HSE gives CsRbAuP (Ama2) an a of 6.654 Å, a b-axis lattice constant of 7.652 Å, a c of 10.65 Å, a ρ_calc of 5.464 g/cm3, a mean nearest-neighbor separation of 2.978 Å and an average distance between Au and its 2 nearest neighbours of 2.400 Å. r²SCAN predicts that L12 Al3Ti has an a of 3.954 Å, a ρ_calc of 3.461 g/cm3, a mean nearest-neighbor separation of 2.796 Å and an average distance between Ti and its 12 nearest neighbours of 2.796 Å. In the lab, it shows a = 3.967 Å (metastable L1_2, AuCu3 type, made by mechanical alloying). In the lab, Al3Ti (I4/mmm) shows a density of 3.36 g/cm³. r²SCAN predicts that a Pt substitutional on Ru (PtRu) (16-fold site) in Ru4Cr9 (R-3m) (1 of 16 replaced) has an a of 4.637 Å, a c of 25.43 Å, a mean dopant–neighbour distance over the 16 closest atoms of 2.766 Å and a relative change in mean atomic volume of 0.146 %. r2SCAN+D3(BJ) predicts that a P substitutional on Te (PTe) (site 3 of 7) in Bi3Sb3Se2Te7 (P3m1) (1 of 21 replaced) has an a of 4.257 Å, a c of 30.45 Å, a mean dopant–neighbour distance over the 3 closest atoms of 2.702 Å and a relative change in mean atomic volume of -2.041 %. r²SCAN predicts that Cu2Pd2Ba3 (C2/m) has an a of 11.74 Å, a b-axis lattice constant of 4.437 Å, a c of 8.352 Å, a ρ_calc of 6.296 g/cm3, a mean nearest-neighbor separation of 2.856 Å and a conventional unit-cell parameter β of 114.3 deg. r²SCAN gives Ta4In4CO15 (P1) an a of 7.021 Å, a b-axis lattice constant of 7.256 Å and a c of 7.558 Å. GGA-PBEsol gives Ba2MgAg3Zn4 (C222) an a of 6.295 Å, a b-axis lattice constant of 6.305 Å and a c of 11.51 Å. r²SCAN gives AuTi3C (Cmcm) an a of 3.114 Å, a b-axis lattice constant of 11.11 Å and a c of 8.423 Å. r²SCAN gives a Sb substitutional on S (SbS) (3-fold site) in ZrCu2Tl2S4 (P-1) (1 of 12 replaced) an a of 3.802 Å, a b-axis lattice constant of 7.177 Å, a c of 7.791 Å, an average distance from the dopant site to its nearest neighbor of 2.592 Å and a relative change in mean atomic volume of 2.522 %. GGA-PBEsol predicts that a Fe substitutional on Mn (FeMn) (site 1 of 2) in Mn3Ge (I4/mmm) (1 of 24 replaced) has an a of 3.663 Å, a c of 6.995 Å, a mean dopant–neighbour distance over the 12 closest atoms of 2.542 Å and a relative change in mean atomic volume of -0.337 %. GGA-PBEsol predicts that Fe3Pd4Ni (I4/mmm) has an a of 3.775 Å, a c of 14.68 Å, a ρ_calc of 10.35 g/cm3, a mean nearest-neighbor separation of 2.628 Å and an average distance between Ni and its 12 nearest neighbours of 2.641 Å. r²SCAN gives a vanadium substitutional on Sn in SnGa2ZnN4 (Pmm2) (1 of 4 replaced) an a of 3.256 Å, a b-axis lattice constant of 6.485 Å, a c of 4.627 Å, a mean dopant–neighbour distance over the 4 closest atoms of 1.904 Å and a relative change in mean atomic volume of -1.875 %. GGA-PBEsol gives a (100) film of HfPd2Au6 (about 12 Å thick (on the ordered crystal's own axes)) an a of 3.969 Å, a b-axis lattice constant of 6.485 Å, a mean nearest-neighbor separation of 2.780 Å and a separation of the outermost nuclei along the surface normal of 10.56 Å. HSE predicts that F substituting for O (site 3 of 3) in Ca3SiO5 (P63mc) (1 in 20) has an a of 7.183 Å, a c of 5.555 Å, an average distance from the dopant site to its nearest neighbor of 1.889 Å and a relative change in mean atomic volume of 0.783 %. r²SCAN gives Ni5Pt3Fe4 (Amm2) an a of 3.667 Å, a b-axis lattice constant of 15.66 Å and a c of 5.198 Å. r²SCAN gives Na substituting for Ca in CaMg3O4 (Cmmm) (1 in 6) an a of 6.174 Å, a b-axis lattice constant of 8.731 Å, a c of 3.079 Å, a mean dopant–neighbour distance over the 6 closest atoms of 2.277 Å and a relative change in mean atomic volume of -0.813 %.